Compound & Symmetry & System & Functional & Remark & Result \\
\hline
monoclinic HfO2 & P21/c & Al on Hf's site next to Sr on Hf's site & r2SCAN & the host may rearrange around Al_Hf–Sr_Hf(-1) & metastable transition level above valence band (-1/-2) 1.06 eV \\
baddeleyite (ZrO2) & - & O-Cl pair (O_i–Cl_O) & HSE06 & Cl_O–O_i(+5) has rearranged away from the named sites; the host may rearrange around Cl_O–O_i(+5); Cl_O–O_i(+5) may not be converged & metastable transition level above valence band (+5/+4) 0.79 eV; metastable transition level below conduction band (+5/+4) 4.42 eV \\
α-quartz SiO2 & P3221 & interstitial Li & r2SCAN & - & metastable transition level above valence band (+1/0) 6.48 eV \\
α-Al2O3 & R-3c & vacancy-La pair (V_Al–La_Al) & r2SCAN & La_Al–v_Al(+2) can rearrange into a lower defect; the host may rearrange around La_Al–v_Al(+2); La_Al–v_Al can rearrange into a lower defect & metastable transition level above valence band (+2/+1) 0.32 eV \\
HfZrO4 & Pc & W-Al pair (W_Hf–Al_Hf), chemically ordered alloy & HSE06 & some electrons of Al_Hf–W_Hf(-4) may be the host's own; Al_Hf–W_Hf(-4) may not be converged & metastable transition level above valence band (-3/-4) 5.15 eV; metastable transition level below conduction band (-3/-4) 0.44 eV \\
beta-Ga2O3 & C2/m & F-C pair (F_O–C_O) & HSE06 & the host may rearrange around C_O–F_O(+3) & metastable transition level above valence band (+4/+3) 1.79 eV; metastable transition level below conduction band (+4/+3) 2.40 eV; metastable transition level above valence band (+3/+2) 2.46 eV; metastable transition level below conduction band (+3/+2) 1.73 eV \\
HfSiO4 & I4_1/amd & La-F pair (La_Hf–F_O) & HSE06 & - & metastable transition level above valence band (0/-1) 6.52 eV; metastable transition level below conduction band (0/-1) 0.72 eV \\
wurtzite GaN & - & Zn-C pair (Zn_Ga–C_N) & HSE06 & - & metastable transition level above valence band (+4/+3) 0.98 eV; metastable transition level below conduction band (+4/+3) 2.22 eV; metastable transition level above valence band (+3/+2) 0.61 eV; metastable transition level below conduction band (+3/+2) 2.59 eV; metastable transition level above valence band (+2/+1) 1.66 eV; metastable transition level below conduction band (+2/+1) 1.54 eV \\